When Fe4NbZr (F-43m, cubic) is calculated with r2SCAN, the density of states at the Fermi level is 0.84 per eV per atom.
When InScTe3 (Cmc2_1, orthorhombic) is calculated with r2SCAN+rVV10, the modulus of rigidity (G) is 14.4 GPa, the Young modulus is 36.5 GPa, the ν is 0.27, the density ρ is 5.46 g/cm^3, the incompressibility K is 24.8 GPa and the elastic anisotropy index Aᵁ is 2.0.
We ran r2SCAN+rVV10 on C9H18N2O3S (P21) and found that its avg. Bader charge (C) is 0.25 e, its avg. Bader charge (H) is 0.08 e, its avg. Bader charge (O) is -1.34 e, its avg. Bader charge (N) is -1.40 e and its avg. Bader charge (S) is 3.17 e.
When V4SiTe4 (Pbam) is calculated with HSE06, the theoretical smallest direct gap is 0.38 eV.